When an N vacancy near the interface of amorphous Al2O3 on amorphous Si3N4 (1.8 Å into the amorphous Si3N4 from interface 2, at a site bonded to 3 Si) is calculated with TASK (remark: one site in one model; a metastable level in HSE06; the glass itself may hold the carrier; the same calculation in HSE06 missed its lab check), the +3/+2 trap level above the valence band edge of amorphous Si$_{3}$N$_{4}$ is 0.87 eV and the +2/+1 trap level above the valence band edge of amorphous Si$_{3}$N$_{4}$ is 0.12 eV.
When an N vacancy near the interface of SiO$_{2}$ on Si$_{3}$N$_{4}$ (1.1 Å deep in the a-SiO$_{2}$ layer measured from interface 1, bonded to 3 Si) is calculated with HSE06 hybrid DFT (remark: one site in one model; the defect moves or rebonds away from this site; its rebonding leaves an atom further out short of a bond; not converged with the cell's size; this method missed its lab check), the +1/0 trap level above the valence band edge of amorphous Si$_{3}$N$_{4}$ is 1.99 eV, the trap depth below the conduction band of amorphous Si$_{3}$N$_{4}$, +1/0 transition is 2.45 eV, the +1/0 trap level above the valence band edge of amorphous SiO$_{2}$ is 4.41 eV, the trap depth below the conduction band of amorphous SiO$_{2}$, +1/0 transition is 3.07 eV, the 0/-1 trap level above the valence band edge of amorphous Si$_{3}$N$_{4}$ is 2.97 eV and the trap depth below the conduction band of amorphous Si$_{3}$N$_{4}$, 0/-1 transition is 1.48 eV.